DFT results

When ordered HgSn0.5Si0.5As2 (I-4, no. 82) (temperature: 300) is calculated with Boltzmann equation in PET-MAD, on a structure that the potential relaxed and DFT didn't (remark: without scattering by electrons), the mean lattice thermal conductivity at 300 K by the Boltzmann equation in a learned potential is 2.08 W/(m K), the lattice thermal conductivity in its best direction at 300 K by the Boltzmann equation in a learned potential is 2.08 W/(m K), the lattice thermal conductivity in its worst direction at 300 K by the Boltzmann equation in a learned potential is 2.07 W/(m K), the ratio of the best direction's lattice thermal conductivity to the worst's at 300 K by the Boltzmann equation in a learned potential is 1.01, the mean lattice thermal conductivity with one isotope of each element at 300 K by the Boltzmann equation in a learned potential is 2.09 W/(m K) and the lattice thermal conductivity along a at 300 K by the Boltzmann equation in a learned potential is 2.08 W/(m K). When Li2O (Fm-3m) (temperature: 300) is calculated with Boltzmann equation in PET-MAD, on a structure that the potential relaxed and DFT didn't, the mean lattice thermal conductivity at 300 K by the Boltzmann equation in a learned potential is 26.72 W/(m K), the lattice thermal conductivity in its best direction at 300 K by the Boltzmann equation in a learned potential is 26.72 W/(m K), the lattice thermal conductivity in its worst direction at 300 K by the Boltzmann equation in a learned potential is 26.72 W/(m K), the ratio of the best direction's lattice thermal conductivity to the worst's at 300 K by the Boltzmann equation in a learned potential is 1.00, the mean lattice thermal conductivity with one isotope of each element at 300 K by the Boltzmann equation in a learned potential is 28.02 W/(m K) and the mean width of the phonons, as a share of their frequency, at 300 K by the Boltzmann equation in a learned potential is 1.63 %. When nickel orthotellurate (Ia-3, no. 206) (temperature: 300) is calculated with Boltzmann equation in PET-OMat, on a structure that the potential relaxed and DFT didn't, the mean lattice thermal conductivity at 300 K by the Boltzmann equation in a learned potential is 5.40 W/(m K), the lattice thermal conductivity in its best direction at 300 K by the Boltzmann equation in a learned potential is 5.40 W/(m K), the lattice thermal conductivity in its worst direction at 300 K by the Boltzmann equation in a learned potential is 5.40 W/(m K), the ratio of the best direction's lattice thermal conductivity to the worst's at 300 K by the Boltzmann equation in a learned potential is 1.00, the mean lattice thermal conductivity with one isotope of each element at 300 K by the Boltzmann equation in a learned potential is 5.42 W/(m K) and the mean width of the phonons, as a share of their frequency, at 300 K by the Boltzmann equation in a learned potential is 3.00 %. We ran Boltzmann equation in PET-OMat, on a structure that the potential relaxed and DFT didn't on CrFeTeO6 (P42nm, no. 102) (temperature: 300) (remark: without scattering by spins) and found that its mean lattice thermal conductivity at 300 K by the Boltzmann equation in a learned potential is 22.47 W/(m K), its lattice thermal conductivity in its best direction at 300 K by the Boltzmann equation in a learned potential is 26.64 W/(m K), its lattice thermal conductivity in its worst direction at 300 K by the Boltzmann equation in a learned potential is 20.38 W/(m K), its ratio of the best direction's lattice thermal conductivity to the worst's at 300 K by the Boltzmann equation in a learned potential is 1.31, its mean lattice thermal conductivity with one isotope of each element at 300 K by the Boltzmann equation in a learned potential is 22.92 W/(m K) and its lattice thermal conductivity along a at 300 K by the Boltzmann equation in a learned potential is 20.38 W/(m K). We ran Boltzmann equation in PET-MAD, on a structure that the potential relaxed and DFT didn't on magnesium cobaltite (Fd-3m, no. 227) (temperature: 300) and found that its mean lattice thermal conductivity at 300 K by the Boltzmann equation in a learned potential is 73.68 W/(m K), its lattice thermal conductivity in its best direction at 300 K by the Boltzmann equation in a learned potential is 73.68 W/(m K), its lattice thermal conductivity in its worst direction at 300 K by the Boltzmann equation in a learned potential is 73.68 W/(m K), its ratio of the best direction's lattice thermal conductivity to the worst's at 300 K by the Boltzmann equation in a learned potential is 1.00, its mean lattice thermal conductivity with one isotope of each element at 300 K by the Boltzmann equation in a learned potential is 74.56 W/(m K) and its mean width of the phonons, as a share of their frequency, at 300 K by the Boltzmann equation in a learned potential is 0.39 %. When Ge2Te3 (R-3, no. 148) (temperature: 300) is calculated with Boltzmann equation in PET-MAD, on a structure that the potential relaxed and DFT didn't, the mean lattice thermal conductivity at 300 K by the Boltzmann equation in a learned potential is 0.92 W/(m K), the lattice thermal conductivity in its best direction at 300 K by the Boltzmann equation in a learned potential is 1.24 W/(m K), the lattice thermal conductivity in its worst direction at 300 K by the Boltzmann equation in a learned potential is 0.30 W/(m K), the ratio of the best direction's lattice thermal conductivity to the worst's at 300 K by the Boltzmann equation in a learned potential is 4.17, the mean lattice thermal conductivity with one isotope of each element at 300 K by the Boltzmann equation in a learned potential is 0.94 W/(m K) and the mean width of the phonons, as a share of their frequency, at 300 K by the Boltzmann equation in a learned potential is 1.80 %. We ran Boltzmann equation in PET-OMat, on a structure that the potential relaxed and DFT didn't on MgNi4O8 (R-3m) (temperature: 300) (remark: without scattering by spins) and found that its mean lattice thermal conductivity at 300 K by the Boltzmann equation in a learned potential is 18.30 W/(m K), its lattice thermal conductivity in its best direction at 300 K by the Boltzmann equation in a learned potential is 24.07 W/(m K), its lattice thermal conductivity in its worst direction at 300 K by the Boltzmann equation in a learned potential is 6.75 W/(m K), its ratio of the best direction's lattice thermal conductivity to the worst's at 300 K by the Boltzmann equation in a learned potential is 3.57, its mean lattice thermal conductivity with one isotope of each element at 300 K by the Boltzmann equation in a learned potential is 18.75 W/(m K) and its lattice thermal conductivity along a at 300 K by the Boltzmann equation in a learned potential is 24.07 W/(m K). We ran Boltzmann equation in PET-OMat, on a structure that the potential relaxed and DFT didn't on NaMnO2 (C2/m) (temperature: 300) and found that its mean lattice thermal conductivity at 300 K by the Boltzmann equation in a learned potential is 11.94 W/(m K), its lattice thermal conductivity in its best direction at 300 K by the Boltzmann equation in a learned potential is 24.14 W/(m K), its lattice thermal conductivity in its worst direction at 300 K by the Boltzmann equation in a learned potential is 4.57 W/(m K), its ratio of the best direction's lattice thermal conductivity to the worst's at 300 K by the Boltzmann equation in a learned potential is 5.28, its mean lattice thermal conductivity with one isotope of each element at 300 K by the Boltzmann equation in a learned potential is 11.95 W/(m K) and its mean width of the phonons, as a share of their frequency, at 300 K by the Boltzmann equation in a learned potential is 2.57 %.